Computed values

Task: estimate the r2SCAN+rVV10 result for orthorhombic FrNdCdPo$_{3}$ in Cmcm.
Answer: density 7.44 g/cm³ and energy above competing phases -36 meV/atom

Task: estimate the r2SCAN result for RbRa4B3N6 in Im-3m.
Answer: density 6.42 g/cm³, energy above competing phases -3 meV/atom and cohesive energy 4.87 eV/atom

Q: What does r2SCAN+U+rVV10 give for orthorhombic Sn$_{3}$VO$_{5}$ in Pmmn?
A: The density is 6.08 g/cm³ and the energy above competing phases is 62 meV/atom.

Q: What does r2SCAN give for triclinic CuIn$_{2}$WO$_{4}$ in P$\bar{1}$?
A: The density is 8.18 g/cm³, the energy above competing phases is 88 meV/atom, the cohesive energy is 4.99 eV/atom and the states at Fermi level is 0.09 per eV per atom.

Task: estimate the r2SCAN+rVV10 result for triclinic CuNiCoSnS$_{4}$ in P1.
Answer: density 4.73 g/cm³, energy above competing phases 75 meV/atom and cohesive energy 4.15 eV/atom

Task: estimate the r2SCAN result for orthorhombic Y$_{2}$TiO$_{5}$.
Answer: density 4.74 g/cm³ and cohesive energy 7.13 eV/atom

In experiments on BeSe (F-43m), the cohesive energy is 725 kJ/mol (heats of formation). In experiments on BeSe (sphalerite, F-43m), the density is 4.315 g/cm³.
Task: estimate the r2SCAN+rVV10 result for wurtzite BeSe in P6$_{3}$mc.
Answer: density 4.28 g/cm³ and cohesive energy 4.23 eV/atom

Task: estimate the r2SCAN result for trigonal SnGeC in P$\bar{3}$m1.
Answer: density 5.02 g/cm³, energy above competing phases 185 meV/atom, cohesive energy 4.73 eV/atom and states at Fermi level 0.18 per eV per atom